Computed values

| formula | space group | system | theory | remark | E_surf [J m⁻²] |
|---|---|---|---|---|---|
| SrHN | I4mm | (1 0 0) surface, thickness t = 9.4 Å | PBEsol | - | 0.84 |
| TiCuSb | I4/mmm | (0 0 1) surface, thickness t = 13.4 Å | HSE06 | doubtful: it includes the strain energy of another functional's geometry | 0.88 |
| Cs2Zn2STe2 | C2/m | (0 1 0) surface, thickness t = 11.0 Å | HSEsol | doubtful: it includes the strain energy of another functional's geometry | 0.26 |
| SnTe5 | P2/m | (1 0 0) surface, thickness t = 5.5 Å | r2SCAN | - | 0.21 |
| half-Heusler ZrNiGe | - | (1 1 0) surface, thickness t = 4.1 Å | HSEsol+SOC | doubtful: it includes the strain energy of another functional's geometry | 2.25 |
| Y3Al | Pm-3m | (311) surface, 8.5 Å film | r2SCAN | - | 1.16 |
| Sc2InAlN4 | P4mm | (1 1 0) surface, thickness t = 11.1 Å | r2SCAN | - | 0.99 |
| MgZn4S4Se | Imm2 | (100) surface, 7.7 Å film | PBEsol | - | 0.51 |
| Pd2Au3Sn2 | C2/m | (1 0 0) surface, thickness t = 4.6 Å | r²SCAN+SOC | doubtful: it includes the strain energy of another functional's geometry | 1.07 |
| La3Pd2NiSn3 | P-62m | (10-10) surface, 13.1 Å film | HSE06 | doubtful: it includes the strain energy of another functional's geometry | 1.10 |
| Zr4TaC4 | I4/m | (1 0 0) surface, thickness t = 3.6 Å | r2SCAN | - | 2.54 |
| CmPd3 | Pm-3m | (1 1 1) surface, thickness t = 7.1 Å | HSE06 | not the ground state; doubtful: it includes the strain energy of another functional's geometry | 1.28 |
| Nb4V2Mo3 | P-3m1 | (10-10) surface, thickness t = 7.8 Å | HSE06 | doubtful: it includes the strain energy of another functional's geometry | 2.90 |
| Li2ZnSi | F-43m | (110) surface, 8.5 Å film | LDA | doubtful: it includes the strain energy of another functional's geometry | 0.94 |
| V8Ir | I4/mmm | (1 1 0) surface, thickness t = 6.3 Å | r2SCAN | - | 3.13 |
| Ti5Ru3 | P4/mmm | (110) surface, 6.5 Å film | LDA | doubtful: it includes the strain energy of another functional's geometry | 2.71 |
| Sc2MnGe2 | P4/mbm | (100) surface, 6.5 Å film | PET-OMat-S (machine-learned potential) | not the ground state | 1.59 |
| Y2ZrIr3 | P63/mmc | (10-10) surface, 4.9 Å film | LDA | doubtful: it includes the strain energy of another functional's geometry | 2.34 |
| GeSiCSn | Pmm2 | (100) surface, 9.0 Å film | HSE06 | doubtful: it includes the strain energy of another functional's geometry | 0.90 |
| Ag2PbBr4 | C2/m | (1 1 0) surface, thickness t = 4.2 Å | PBEsol | - | 0.22 |
| Pt2AgB | R3m | (11-20) surface, thickness t = 9.1 Å | PBEsol | - | 1.49 |
| Nb2B3 | Cmcm | (001) surface, 9.3 Å film | PET-OMat-S (machine-learned potential) | - | 3.07 |
| AuAg4 | R-3m | (10-11) surface, 7.4 Å film | PBEsol | - | 1.17 |
| BaPdZn2 | Cmcm | (0 0 1) surface, thickness t = 15.1 Å | MACE-MPA-0 (machine-learned potential) | - | 0.68 |